Au4 F5 Li1(112) (I4); r²SCAN+rVV10 (remark: perhaps lowered by a distortion); surface energy: 0.32 J/m2
Hf3 La1 N4(10-13) (P63/mmc); r²SCAN; surface energy: 1.79 J/m2
ordered Ga0.5Al0.5As0.5P0.5(01-15) (R3m); r²SCAN (remark: may be polar); surface energy: 1.11 J/m2
In1 Ru3 V2(001) (P4/mmm); GGA-PBEsol; surface energy: 1.72 J/m2
Sn1 Te4 Zr1(101) (P2/m); r²SCAN; surface energy: 0.01 J/m2
Hg1 P1 Sb1(010) (I212121); r²SCAN (remark: perhaps lowered by a distortion); surface energy: 0.33 J/m2
Be1 Mg1 S2(103) (I-42d); r²SCAN; surface energy: 0.75 J/m2
tetragonal Ni3P(130), spin polarisation off; r²SCAN; surface energy: 1.85 J/m2
Al1 Gd1 Ge2 Zn1(10-13) (P3m1); GGA-PBEsol; surface energy: 1.03 J/m2
tetragonal spinel CuMn2O4(001); r²SCAN; surface energy: 0.74 J/m2
CaCuP (P63/mmc), (0001) surface; r²SCAN; surface energy: 1.23 J/m2
As1 Gd1 O3(100) (P21/c); r²SCAN; surface energy: 0.39 J/m2
franklinite (ZnFe2O4), (310) surface; r²SCAN+U; surface energy: 1.44 J/m2
H3 I1 Sr2(10-10) (P-3m1); r²SCAN; surface energy: 0.49 J/m2
Co1 Pd7(116) (I4/mmm); r²SCAN; surface energy: 1.70 J/m2
HfVMo (Imma), (031) surface; r²SCAN; surface energy: 2.82 J/m2